With r2SCAN meta-GGA, we obtain for a (0 3 1)-oriented surface of C2 Nb1 V3 (Imma, No. 74) a vacuum work function of 4.16 eV.
With r²SCAN+rVV10, we obtain for a (1 0 -1)-oriented surface of Nb2 S1 Se2 (P21/m, No. 11) a vacuum work function of 4.84 eV.
Calculations on a (1 1 0)-oriented surface of Al1 B2 Ir5 Mg2 (P4/mbm, No. 127) with r2SCAN meta-GGA yield a vacuum work function of 4.35 eV.
With r2SCAN meta-GGA, we obtain for the (20-21) surface of ErPt5 (P6/mmm) a vacuum work function of 4.73 eV.
Calculations on a (1 0 -1)-oriented surface of Sc3 Se1 Te1 (P21/m, No. 11) with r2SCAN meta-GGA yield a vacuum work function of 3.28 eV.
Experimentally, Hf (P63/mmc) has a work function of 3.9 eV (commercially pure, 0.2-3% Zr). With r²SCAN+rVV10, we obtain for a (10-13)-oriented surface of hcp hafnium a vacuum work function of 3.57 eV.
With r2SCAN meta-GGA, we obtain for a (3 1 0)-oriented surface of B1 Sc3 Sn1 (Pm-3m, No. 221) a vacuum work function of 3.31 eV.
With r2SCAN meta-GGA, we obtain for a (1 0 0)-oriented surface of Ga1 Ta1 (P4/mmm, No. 123) a vacuum work function of 3.85 eV.
Calculations on a (1 0 1)-oriented surface of praseodymium monosilicide (PrSi) (Pnma, No. 62) with r2SCAN meta-GGA yield a vacuum work function of 2.38 eV.
Calculations on a (1 1 1)-oriented surface of B4 Co5 Sc2 (Fmmm, No. 69) (no spin) with r2SCAN meta-GGA yield a vacuum work function of 3.96 eV.
Calculations on a (10-10)-oriented surface of O12 Ti6 V1 (R-3, No. 148) with r2SCAN meta-GGA yield a vacuum work function of 3.93 eV.
Calculations on a (0001)-oriented surface of nickel(II) telluride (NiTe) (R-3m, No. 166) (no spin) with r²SCAN+rVV10 yield a vacuum work function of 4.69 eV.
Calculations on a (1 0 0)-oriented surface of C1 Ge2 Nb4 (Fd-3m, No. 227) with r2SCAN meta-GGA yield a vacuum work function of 3.22 eV.
Calculations on the (103) surface of YRh2Si2 (I4/mmm) with r2SCAN meta-GGA yield a vacuum work function of 4.20 eV.
With r2SCAN meta-GGA, we obtain for a (0001)-oriented surface of Al1 Na1 Ni2 (P63/mmc, No. 194) (no spin) a vacuum work function of 2.09 eV.
Calculations on a (0 0 1)-oriented surface of Mg1 Pt1 Sr1 (Pnma, No. 62) with r2SCAN meta-GGA yield a vacuum work function of 2.48 eV.